Calculated properties

tetragonal (P42/nmc) HfO2 with Gd on 6.25% of the cation sites and Ta on 6.25% of the cation sites, stress-free, one quasi-random Hf28Gd2Ta2O64 cell by DFT-PBEsol (remark: the same calculation in r2SCAN+rVV10 missed its lab check; the tetragonal cell is distorted, and is tetragonal only on average; functionals disagree widely) -> mean static permittivity (at fixed strain) 46.2, lowest principal static permittivity (at fixed strain) 21.6, middle principal static permittivity (at fixed strain) 52.3, highest principal static permittivity (at fixed strain) 64.9
polar orthorhombic (Pca21) HfO2 with Cd on 3.12% of the cation sites and compensating vacancies on 1.56% of the O sites, stress-free, one quasi-random Hf31CdO63 cell by DFT-HSE06 -> mean static permittivity (at fixed strain) 20.7, static permittivity along the long axis a (at fixed strain) 18.4, static permittivity along b (at fixed strain) 21.9, static permittivity along the polar axis c (at fixed strain) 21.7
perovskite BaTiO3 with 1 Mg for Ba in 8 formula units, stress-free, space group P4mm, pseudocubic axes a ≤ b ≤ c, single domain at 0 K and fixed strain by DFT-PBEsol (remark: the same calculation in r2SCAN+rVV10 missed its lab check; the cell is polar, so this may be a frozen ferroelectric's response) -> mean static permittivity 128, static permittivity along a 183, static permittivity along b 183, static permittivity along c 20.0
t-phase ZrO2 (P42/nmc) with 18.8% Al (cation-site basis) and 4.69% compensating O vacancies (O-site basis), cell and ions relaxed to zero stress, single Zr26Al6O61 SQS cell by DFT (LDA) (remark: the same calculation in r2SCAN+rVV10 missed its lab check; the tetragonal cell is distorted, and is tetragonal only on average) -> mean static permittivity (at fixed strain) 25.3, lowest principal static permittivity (at fixed strain) 20.8, middle principal static permittivity (at fixed strain) 27.1, highest principal static permittivity (at fixed strain) 28.1
Pca2_1 ZrO2:(La,Ga) with 6.25% La and 6.25% Ga on the cation sublattice and 3.12% charge-compensating V_O on the O sublattice, cell and ions relaxed to zero stress, single Zr28La2Ga2O62 SQS cell by r²SCAN+rVV10 (remark: the polar phase is strongly distorted; linear only in small fields) -> mean static permittivity (at fixed strain) 38.0, static permittivity along the long axis a (at fixed strain) 21.4, static permittivity along b (at fixed strain) 30.0, static permittivity along the polar axis c (at fixed strain) 62.7
Hf0.5Zr0.5O2:Ce (6.25 cat%) in the monoclinic P21/c phase, Hf15Zr15Ce2O64 SQS supercell, one configuration, matched to the polar phase's (111) plane at 0% biaxial strain, own lowest-energy orientation by DFT-r2SCAN (remark: not checked against measurements; the monoclinic phase is strongly distorted) -> mean static permittivity (at fixed strain) 29.9, static permittivity normal to the film (at fixed strain, with its long axis at about 55° to the film's normal, its twofold axis at about 55° to the film's normal and the normal within its acute angle) 24.8, mean optical permittivity 4.82, lowest principal static permittivity (at fixed strain) 17.8, middle principal static permittivity (at fixed strain) 26.2, highest principal static permittivity (at fixed strain) 45.8
m-Hf0.5Zr0.5O2 (P21/c), Hf16Zr16O64 SQS supercell, one configuration, matched to the polar phase's (011) plane at +3% biaxial strain, own lowest-energy orientation by DFT (LDA) (remark: not checked against measurements) -> mean static permittivity (at fixed strain) 20.3, static permittivity normal to the film (at fixed strain, with its long axis at about 45° to the film's normal, its twofold axis in the film's plane and the normal within its obtuse angle) 20.8, mean optical permittivity 5.36, lowest principal static permittivity (at fixed strain) 17.2, middle principal static permittivity (at fixed strain) 21.6, highest principal static permittivity (at fixed strain) 22.0
Hf0.5Zr0.5O2:Sn (6.25 cat%) in the monoclinic P21/c phase, cell and ions relaxed to zero stress, single Hf15Zr15Sn2O64 SQS cell by DFT-HSE06 -> mean static permittivity (at fixed strain) 18.2, lowest principal static permittivity (at fixed strain) 15.2, middle principal static permittivity (at fixed strain) 18.7, highest principal static permittivity (at fixed strain) 20.6
anatase TiO2 with 1 Sc for Ti and 1 Sb for Ti in 8 formula units, lowest arrangement found, stress-free, space group Cm, the ideal anatase cell's axes a ≤ b, single domain at 0 K and fixed strain by DFT-PBEsol (remark: the same calculation in r2SCAN+rVV10 missed its lab check; a very soft mode makes the permittivity uncertain along one axis; functionals disagree over twofold along one direction; the cell is polar, so this may be a frozen ferroelectric's response) -> mean static permittivity 257, static permittivity along a 670, static permittivity along b 78.8, static permittivity along c 22.3
anatase cell of 16 TiO2 units with 1 Sc and 1 V occupying Ti positions, most stable of the configurations tested, unstressed P1 structure, axes as in ideal anatase with a ≤ b, single-domain constant-strain values at 0 K by r²SCAN+rVV10 with PBEsol's Born charges and ε∞ (remark: this method missed its lab check; the cell is polar, so this may be a frozen ferroelectric's response) -> mean static permittivity 47.0, static permittivity along a 60.0, static permittivity along b 52.2, static permittivity along c 29.0
monoclinic Hf0.5Zr0.5O2, space group P21/c, doped with europium (6.25% of cation sites) and containing 1.56% compensating oxygen vacancies, cell and ions relaxed to zero stress, single Hf15Zr15Eu2O63 SQS cell by DFT-r2SCAN -> mean static permittivity (at fixed strain) 18.8, lowest principal static permittivity (at fixed strain) 15.7, middle principal static permittivity (at fixed strain) 19.6, highest principal static permittivity (at fixed strain) 21.1
Pca2₁ HfO2 with 6.25% Sn on the cation sites, film orientation (001), -2% biaxial strain, Hf30Sn2O64 simulation cell, one quasi-random structure by DFT (LDA) (remark: not checked against measurements) -> mean static permittivity (at fixed strain) 19.6, static permittivity normal to the film (at fixed strain) 20.3, mean optical permittivity 5.17, static permittivity along the long axis a (at fixed strain) 17.6, static permittivity along b (at fixed strain) 21.0, static permittivity along the polar axis c (at fixed strain) 20.3
monoclinic (P21/c) ZrO2 with Mo on 6.25% of the cation sites and compensating vacancies on 3.12% of the cation sites, stress-free, one quasi-random Zr29Mo2O64 cell by r²SCAN+rVV10 -> mean static permittivity (at fixed strain) 20.8, lowest principal static permittivity (at fixed strain) 17.7, middle principal static permittivity (at fixed strain) 22.0, highest principal static permittivity (at fixed strain) 22.8
polar orthorhombic (Pca21) HfO2 with Sc on 9.38% of the cation sites and P on 9.38% of the cation sites, cell and ions relaxed to zero stress, single Hf26Sc3P3O64 SQS cell by r²SCAN+rVV10 -> mean static permittivity (at fixed strain) 22.5, static permittivity along the long axis a (at fixed strain) 19.6, static permittivity along b (at fixed strain) 21.2, static permittivity along the polar axis c (at fixed strain) 26.6
Sn-substituted Ruddlesden-Popper Sr3Ti2O7 (2 Sn on Ti sites per 2 f.u.), lowest arrangement found, stress-free, space group P21/m, the ideal Ruddlesden-Popper cell's axes a ≤ b, single domain at 0 K and fixed strain by DFT-PBEsol (remark: the same calculation in r2SCAN+rVV10 missed its lab check) -> mean static permittivity 27.7, static permittivity along a 32.2, static permittivity along b 32.2, static permittivity along c 18.8
Pca2₁ Hf0.5Zr0.5O2 with 6.25% Sc on cation sites, compensated by vacancies on 1.56% of O sites, film orientation (111), 0% biaxial strain, Hf15Zr15Sc2O63 simulation cell, one quasi-random structure by r²SCAN+rVV10 (remark: not checked against measurements) -> mean static permittivity (at fixed strain) 22.7, static permittivity normal to the film (at fixed strain) 22.4, mean optical permittivity 4.85, static permittivity along the long axis a (at fixed strain) 19.8, static permittivity along b (at fixed strain) 23.9, static permittivity along the polar axis c (at fixed strain) 24.4
monoclinic (P21/c) ZrO2 with Ca on 3.12% of the cation sites, compensating vacancies on 1.56% of the O sites and uncompensated vacancies on 1.56% of the O sites, stress-free, one quasi-random Zr31CaO62 cell by DFT (LDA) (remark: not checked against measurements) -> mean static permittivity (at fixed strain) 19.4, mean optical permittivity 5.47, lowest principal static permittivity (at fixed strain) 16.1, middle principal static permittivity (at fixed strain) 20.3, highest principal static permittivity (at fixed strain) 22.0
Pca2₁ ZrO2 with 3.12% Ba on cation sites, compensated by vacancies on 1.56% of O sites, film orientation (111), +2% biaxial strain, Zr31BaO63 simulation cell, one quasi-random structure by DFT-PBEsol (remark: not checked against measurements) -> mean static permittivity (at fixed strain) 29.4, static permittivity normal to the film (at fixed strain) 28.0, mean optical permittivity 5.46, static permittivity along the long axis a (at fixed strain) 24.6, static permittivity along b (at fixed strain) 31.5, static permittivity along the polar axis c (at fixed strain) 32.2
Pca2₁ Hf0.5Zr0.5O2 with 3.12% Ba on cation sites, compensated by vacancies on 1.56% of O sites, film orientation (001), +2% biaxial strain, Zr16Hf15BaO63 simulation cell, one quasi-random structure by DFT-PBEsol (remark: not checked against measurements) -> mean static permittivity (at fixed strain) 27.6, static permittivity normal to the film (at fixed strain) 28.2, mean optical permittivity 5.29, static permittivity along the long axis a (at fixed strain) 23.5, static permittivity along b (at fixed strain) 31.0, static permittivity along the polar axis c (at fixed strain) 28.2
polar orthorhombic (Pca21) ZrO2 with Si on 6.25% of the cation sites, (111) film at +1% biaxial strain, one quasi-random Zr30Si2O64 cell by DFT (LDA) (remark: not checked against measurements) -> mean static permittivity (at fixed strain) 27.4, static permittivity normal to the film (at fixed strain) 27.5, mean optical permittivity 5.35, static permittivity along the long axis a (at fixed strain) 20.1, static permittivity along b (at fixed strain) 29.8, static permittivity along the polar axis c (at fixed strain) 32.2
Pca2_1 Hf0.5Zr0.5O2:(Y,Ge) with 12.5% Y and 6.25% Ge on the cation sublattice and 3.12% charge-compensating V_O on the O sublattice, cell and ions relaxed to zero stress, single Hf13Zr13Y4Ge2O62 SQS cell by DFT-r2SCAN -> mean static permittivity (at fixed strain) 25.0, static permittivity along the long axis a (at fixed strain) 20.5, static permittivity along b (at fixed strain) 25.2, static permittivity along the polar axis c (at fixed strain) 29.3
tetragonal P42/nmc phase of ZrO2 with 1.56% of the O sublattice left vacant without charge compensation, epitaxially constrained to the polar phase's 0% biaxially strained (001) plane, in its own most stable orientation, Zr32O63 cell by DFT-PBEsol (remark: the same calculation in r2SCAN+rVV10 missed its lab check) -> mean static permittivity (at fixed strain) 57.5, static permittivity normal to the film (at fixed strain, with its fourfold axis in the film's plane) 77.1, lowest principal static permittivity (at fixed strain) 19.2, middle principal static permittivity (at fixed strain) 75.5, highest principal static permittivity (at fixed strain) 77.9
perovskite (SrTiO3)_8 cell with 1 O missing and Sr occupying 1 of the Ti positions, lowest-energy configuration found, zero stress, space group P1, pseudocubic axes a ≤ b ≤ c, single-domain response at 0 K and constant strain by DFT-PBEsol (remark: the same calculation in r2SCAN+rVV10 missed its lab check; the cell is polar, so this may be a frozen ferroelectric's response; omits the quantum motion that keeps real SrTiO3 non-polar) -> mean static permittivity 45.1, static permittivity along a 41.9, static permittivity along b 52.4, static permittivity along c 40.9
Pca2₁ ZrO2 with 12.5% Gd on cation sites, compensated by vacancies on 3.12% of O sites, film orientation (001), 0% biaxial strain, Zr28Gd4O62 simulation cell, one quasi-random structure by DFT (LDA) (remark: not checked against measurements; a more distorted form of the stress-free polar phase is lower) -> mean static permittivity (at fixed strain) 31.6, static permittivity normal to the film (at fixed strain) 47.1, mean optical permittivity 5.30, static permittivity along the long axis a (at fixed strain) 20.8, static permittivity along b (at fixed strain) 27.0, static permittivity along the polar axis c (at fixed strain) 47.1
Ti-doped t-HfO2 (P42/nmc, 3.12% Ti on cation sites), cell and ions relaxed to zero stress, single Hf31TiO64 SQS cell by DFT-HSE06 (remark: the same calculation in r2SCAN+rVV10 missed its lab check; functionals disagree widely) -> mean static permittivity (at fixed strain) 78.2, lowest principal static permittivity (at fixed strain) 17.6, middle principal static permittivity (at fixed strain) 108.4, highest principal static permittivity (at fixed strain) 108.4
rutile TiO2, (100) film clamped to the lattice of RuO2, space group Pnn2, the ideal rutile cell's axes, single domain at 0 K and fixed strain by DFT (LDA) (remark: the same calculation in r2SCAN+rVV10 missed its lab check; the cell is polar, so this may be a frozen ferroelectric's response; undoped rutile TiO2 comes out much too soft) -> mean static permittivity 103, static permittivity normal to the film 119, static permittivity along a 119, static permittivity along b 103, static permittivity along c 88.6
Pca2₁ Hf0.5Zr0.5O2 with 12.5% Gd on cation sites, compensated by vacancies on 3.12% of O sites, film orientation (001), +2% biaxial strain, Hf14Zr14Gd4O62 simulation cell, one quasi-random structure by DFT-PBEsol (remark: not checked against measurements) -> mean static permittivity (at fixed strain) 27.4, static permittivity normal to the film (at fixed strain) 29.6, mean optical permittivity 5.15, static permittivity along the long axis a (at fixed strain) 22.9, static permittivity along b (at fixed strain) 29.8, static permittivity along the polar axis c (at fixed strain) 29.6
monoclinic Hf0.5Zr0.5O2, space group P21/c, doped with strontium (3.12% of cation sites) and containing 1.56% compensating oxygen vacancies, Zr16Hf15SrO63 SQS supercell, one configuration, matched to the polar phase's (111) plane at 0% biaxial strain, own lowest-energy orientation by DFT-r2SCAN (remark: not checked against measurements; the monoclinic phase is strongly distorted) -> mean static permittivity (at fixed strain) 27.3, static permittivity normal to the film (at fixed strain, with its long axis at about 55° to the film's normal, its twofold axis at about 55° to the film's normal and the normal within its acute angle) 22.7, mean optical permittivity 4.64, lowest principal static permittivity (at fixed strain) 16.9, middle principal static permittivity (at fixed strain) 24.7, highest principal static permittivity (at fixed strain) 40.4
monoclinic (P21/c) HfO2 with Sn on 3.12% of the cation sites and uncompensated vacancies on 3.12% of the O sites, stress-free, one quasi-random Hf31SnO62 cell by r²SCAN+rVV10 (remark: not checked against measurements) -> mean static permittivity (at fixed strain) 17.6, mean optical permittivity 4.80, lowest principal static permittivity (at fixed strain) 14.7, middle principal static permittivity (at fixed strain) 18.4, highest principal static permittivity (at fixed strain) 19.7
tetragonal HfO2 in P42/nmc with Si at 3.12% of the cation sites and uncompensated O vacancies at 3.12% of the O sites, cell and ions relaxed to zero stress, single Hf31SiO62 SQS cell by DFT-HSE06 (remark: the same calculation in r2SCAN+rVV10 missed its lab check; the tetragonal cell is distorted, and is tetragonal only on average; the cell is held, and may deform if free; functionals disagree widely) -> mean static permittivity (at fixed strain) 27.8, lowest principal static permittivity (at fixed strain) 18.4, middle principal static permittivity (at fixed strain) 31.2, highest principal static permittivity (at fixed strain) 33.8
a (100) superlattice of rutile TiO2 and ZrO2, 3 and 3 cation planes in turn, stress-free, space group P2, the ideal rutile cell's axes, single domain at 0 K and fixed strain by DFT-PBEsol (remark: the same calculation in r2SCAN+rVV10 missed its lab check; the cell is polar, so this may be a frozen ferroelectric's response; undoped rutile TiO2 comes out much too soft) -> mean static permittivity 42.6, static permittivity normal to the layers 44.7, static permittivity along a 44.7, static permittivity along b 49.5, static permittivity along c 33.6
Pca2₁ ZrO2 with 6.25% Sc on cation sites, compensated by vacancies on 1.56% of O sites, film orientation (111), -3% biaxial strain, Zr30Sc2O63 simulation cell, one quasi-random structure by DFT-PBEsol (remark: not checked against measurements) -> mean static permittivity (at fixed strain) 25.3, static permittivity normal to the film (at fixed strain) 26.1, mean optical permittivity 5.47, static permittivity along the long axis a (at fixed strain) 21.0, static permittivity along b (at fixed strain) 25.6, static permittivity along the polar axis c (at fixed strain) 29.4